Computed values

Within r2SCAN+rVV10, the (100) ordered AlP0.6Sb0.4 surface [Imm2] (4.1 Å thick film) (remark: doubtful: it includes the strain energy of another functional's geometry) is found to have a surface energy of 0.74 J/m2.
Within r2SCAN, the (010) Mg3N4SnSr surface [Cm] (5.2 Å thick film) is found to have a surface energy of 1.71 J/m2.
Within HSE06, the (010) BiBrO2Sr surface [P21/m] (8.5 Å thick film) is found to have a surface energy of 0.43 J/m2.
the (001) GeMgSr surface [Pnma] (8.5 Å thick film) was studied in r2SCAN+D3(BJ), where its surface energy equals 0.89 J/m2.